DFT results

formula  space group  case  theory  remark  result
CdGa2SnAs4  I-42m  -  HSE06  -  E_form -0.31 eV atom⁻¹
2H-SiC  P6₃mc, No. 186  uniaxial strain ∥ [11̄00]: +1.6%, transverse dimensions constant  r2SCAN  -  mean nearest-neighbor separation 1.891 angstrom; shortest C–X distance (X in the first shell) 1.891 angstrom; maximum distance from C to its first-shell neighbors 1.902 angstrom
monoclinic SnPbHgO₂Cl₂  Cm, No. 8  -  LDA  doubtful: it includes the strain energy of another functional's geometry  E_form -1.18 eV atom⁻¹
tetragonal Li₂CuAsS₄  I4̄2m, No. 121  -  PBEsol  -  C33 63.63 GPa; C44 14.80 GPa; VRH Poisson's ratio 0.330; longitudinal wave velocity of the polycrystalline aggregate 4.876 km/s; transverse elastic wave velocity in the polycrystal 2.454 km/s; Debye temperature Θ_D from the average sound velocity 307.9 K
orthorhombic AlCoRhNi intermetallic  Pmmm, No. 47  -  HISS  doubtful: it relaxed to a cell whose proportions differ from the given one's by over 8%  frequency of the lowest Γ-point optical mode (negative values denote imaginary frequencies) 156.2 cm^-1
Rb2AsI5  I4mm  -  HSE06  -  theoretical lowest direct bandgap 2.852 eV
tetragonal magnesium gallium tin nitride MgGa₂SnN₄  I4̄2m, No. 121  -  r2SCAN  -  bulk modulus B_0 163 GPa
rock-salt BaTe  Fm3̄m, No. 225  -  HSE06  -  theoretical bandgap energy 2.23 eV